Calculated properties

PBE+D3(BJ) gives InBN2 (P-4m2) (+1.5% uniaxial strain along [110]) (remark: without LO-TO splitting) a highest-frequency Γ mode without LO–TO splitting of 877 1/cm.
PET-OMat-S (machine-learned potential) predicts that Ti₇C₃N₄ (I4mm) (remark: without LO-TO splitting) has a highest-frequency Γ mode without LO–TO splitting of 620 1/cm.
DFT-PBEsol gives LuYOsMg (F-43m) (remark: without LO-TO splitting) a highest-frequency Γ mode without LO–TO splitting of 269 1/cm.
revPBE predicts that diamond-cubic Ge (Fd-3m) (remark: without LO-TO splitting) has a highest-frequency Γ mode without LO–TO splitting of 270 1/cm. As measured, it has a highest zone-centre phonon of 300.7 cm⁻¹ (diamond, single crystal, 298 K, Raman scattering).